Calculated properties

As2S3O12 (space group P21/c), (001) surface by r²SCAN+rVV10 → ionization energy 8.79 eV
D019 trititanium aluminide, start: r²SCAN by G0W0 from r²SCAN → τe at 2 eV (G₀W₀) 3.8 fs, single-shot GW inelastic MFP of excited electrons at 2 eV 0.9 nm, τh at 2 eV (G₀W₀) 2.6 fs, hole IMFP at 2 eV (G0W0) 0.6 nm, single-shot GW inelastic MFP of excited electrons at 5 eV 0.3 nm
TiCrAs2 (space group P-3m1), (01-11) surface by r²SCAN → surface energy per unit area 1.24 J m-2
Tl2P2S6 (space group #71) by r²SCAN's bands fitted to HSE06's (with spin-orbit coupling) → Eg used (HSE06+SOC) 2.62 eV
1T-hafnium disulfide (space group #164), temperature: 300 by Boltzmann equation in the hybrid HSE06+D3 → HSE06-BTE ⟨κl⟩ at 300 K 14.76 W m-1 K-1, lattice contribution to the thermal conductivity at 300 K, minimized over direction (Boltzmann equation, HSE06 hybrid functional) 4.54 W m-1 K-1, ratio of κL along the most conductive direction to that along the least conductive at 300 K (Boltzmann transport, HSE06) 4.38, average phonon linewidth as a percentage of frequency at 300 K from a BTE calculation at the HSE06 level 2.90 %, κC/(κP + κC) at 300 K (phonon BTE, HSE06) 0.73 %
Sc2BiTe (space group #57) by the Boltzmann equation for a metal (r²SCAN, scaled by Ziman's formula, with PBEsol's spin-orbit correction) → electrical resistivity due to phonon scattering at 77 K in the Ziman approximation, using r2SCAN with any correction for spin-orbit interaction 4.45 μΩ·cm
Mg2NiTa2O8 (space group #15) by r²SCAN+U → calculated minimum direct energy gap 4.29 eV, bandgap calculated with spin–orbit coupling (SOC) 3.82 eV
Sr3AlO4F (space group #140), temperature: 300 by PET-OMAD, anharmonic (SCPH), on a structure that the potential relaxed and DFT didn't → lowest static phonon frequency in the supercell at 300 K (SCPH, machine-learned potential) 33 cm^-1, SCPH static frequency of the lowest cell-doubling phonon at 300 K with an MLIP 33 cm^-1, anharmonicity measure σ including zero-point motion at 300 K from SCPH with a machine-learned potential 0.23, MLIP-based SCPH lattice vibrational free energy at 300 K 16.8 meV atom⁻¹, minimum T with no imaginary phonon modes (SCPH + MLIP) 0.0 K, σ^A (300 K, SCPH, MLIP, no zero-point motion) 0.22
CuGa2AsSe2 (space group #119) by r²SCAN → lattice thermal conductivity along the most conductive direction at 300 K (BTE, r2SCAN) 10.79 W m-1 K-1
Ca5Au2 (space group C2/c), (312) surface by r²SCAN → surface energy per unit area 0.62 J m-2
hexagonal barium titanate (space group #194) by G0W0 from r²SCAN → calculated minimum direct G0W0 band gap without excitonic effects 3.60 eV
ZrTi2Ga4 (space group I4/mmm), (103) surface by r²SCAN → E_vac − EF 3.77 eV
Bi6ZrO12 (space group #148) by r²SCAN+rVV10 (remark: the magnetic order is undecided) → largest atomic magnetic moment 0.15 μ_B, μ_0M_s 0.08 T, absolute spin polarisation at the Fermi level 57 %, ferromagnetic stabilization energy relative to the lowest competing magnetic order 3 meV per magnetic atom
Sr3Pd2P3 (space group #189) by r²SCAN, from the optical spectrum → conduction-electron plasma energy 3.29 eV
(100)-oriented rubidium pentafluoroaluminate surface (space group #123) by r²SCAN → ionization energy 5.92 eV
AgCd2AlSe2S2 (space group Cm) by AMSET without the carriers' screening of phonons (r²SCAN's bands fitted to HSE06's, with spin-orbit coupling) → POP share of the total electron scattering rate at 600 K (pure crystal) 95 %, best-to-worst-axis S²σ ratio at 600 K from AMSET, at the electron concentration that maximizes the best-axis S²σ 1.5, AMSET power factor at 600 K and optimal electron doping along the most favourable axis 4.2 μW/(cm K²), AMSET n-type conductivity at 600 K for n = 10¹⁹ cm⁻³ 79 S/cm, μe (n = 10¹⁹ cm⁻³, 600 K, AMSET) 49 cm² V⁻¹ s⁻¹